Calculated properties

| Compound | Space group | System | Theory | Remark | Result |
|---|---|---|---|---|---|
| CuPt-ordered GaInP2(11-20) | R3m | 6.1 Å film | PBE | - | γ_surf 0.6 J/m2 |
| FeSeS | Pmn21 | - | MACE-MPA-0 (machine-learned potential) | - | heat of formation -0.4 eV/atom |
| Ni2CoSi6(10-10) | P-3m1 | 6.6 Å film | PBEsol | - | density of states N(E) averaged over approximately EF ± 0.2 eV 0.534 states/eV per atom |
| HfSSe | - | 2D sheet | HSE06 | doubtful | EA 4.7 eV |
| potassium hydrogen fluoride | I4/mcm | - | RPBE | - | calculated band gap 6.8 eV |
| Ni2HfSi2 | I4/mmm | Sb(Si) defect, 1 in 10 | PBEsol | - | substitution energy E_sub 2.0 eV |
| ZnFe2LiAs2(110) | Pmma | 7.7 Å film | PBE | doubtful | work function Φ 4.5 eV |
| InSc4YN6 | C2 | F(i)^{0} defect, 36-atom cell, from the pure elements | SevenNet-l3i5+D3(BJ) (machine-learned potential) | - | defect formation energy -0.3 eV |